Computed values

α-cristobalite SiO2(101) with a single-silanol density of 4.9 nm⁻², reaction La-O-H* + Sn(NMe2)4 → La-O-Sn(NMe2)3* + HNMe2 (next cycle's ligand exchange; following O-H* + LaCp3 → O-La(C5H5)2* + CpH and then O-La(C5H5)2* + H2O → O-La(C5H5)(OH)* + CpH and then O-La(C5H5)(OH)* + H2O → O-La(OH)2* + CpH; the grafted La is bonded to two O and two OH of the surface), computational cell spanning 1.63 nm^2 by RPBE//r2SCAN+rVV10 (remark: not checked against measurements; the reference surface relaxed to a lower form; the starting fragment isn't quite the equation's) -> reactant Ead (negative for exothermic adsorption) 0.19 eV, energy of reaction ΔEr (reactants and products both separated) -0.40 eV, energy of the adsorbed products relative to the separated reactants, prior to desorption -0.12 eV, gaseous product desorption energy -0.28 eV